Computed values

Ca1 Ni2 Si1 (P6$_{3}$/mmc, no. 194) by DFT (r2SCAN) => plasma energy (a) 6.6 eV, plasma energy (c) 2.7 eV
Pt1 Te1 (R$\bar{3}$m, no. 166) by DFT (r2SCAN) => plasma energy 5.9 eV, root mean square Fermi speed 0.83 ×10⁶ m/s, states of both spins at Fermi level 0.45 per eV per atom, electron phonon coupling lambda 0.42, transport electron phonon coupling 0.39, phonon energy below which half of the transport coupling lies 9.4 meV
Sc5Ge3S (P63/mcm) by DFT (r2SCAN) => plasma energy 1.7 eV, root mean square Fermi speed 0.19 ×10⁶ m/s, states of both spins at Fermi level 0.60 per eV per atom, electron phonon coupling lambda 0.25, transport electron phonon coupling 0.29, phonon energy below which half of the transport coupling lies 21 meV
B2 YAu (Pm$\bar{3}$m, no. 221) by DFT (r2SCAN) => plasma energy 5.5 eV, root mean square Fermi speed 0.73 ×10⁶ m/s, states of both spins at Fermi level 0.51 per eV per atom, electron phonon coupling lambda 0.60, transport electron phonon coupling 0.76, phonon energy below which half of the transport coupling lies 4.8 meV